{"formula": "tungsten disilicide (WSi₂)", "sg": "I4/mmm", "case": "V_W–N complex, N next to 4 Si", "xc": "r2SCAN+rVV10 on rescaled r2SCAN geometries", "remark": "not checked against measurements", "binding energy of interstitial N to the vacancy (positive if they attract, without zero-point energy) [eV]": 2.71, "binding energy of interstitial N to the vacancy (positive if they attract, with zero-point energy from r2SCAN) [eV]": 2.73}
{"formula": "Mo2C", "sg": "Pbcn", "case": "N trapped at a vacancy of Mo, N next to 5 Mo, host C displaced off the lattice sites", "xc": "PBEsol on rescaled r2SCAN geometries", "remark": "not checked against measurements; the lowest interstitial has a host atom off its site, which may take a high barrier to reach; in the undisturbed crystal it would dissolve less, bind to vacancies more strongly and perhaps move faster", "binding energy of interstitial N to the vacancy (positive if they attract, without zero-point energy) [eV]": 1.01, "binding energy of interstitial N to the vacancy (positive if they attract, with zero-point energy from r2SCAN) [eV]": 1.01}